First-principles data

Formula; Symmetry; Case; Method; Strain energy per atom [meV atom⁻¹]; Uniaxial normal stress (compression negative) [GPa]
ordered InGaS2.5Se0.5; C2; uniaxial ε_[100] = -4.5%, ε_⊥ = 0; PBEsol; 18.61; -6.826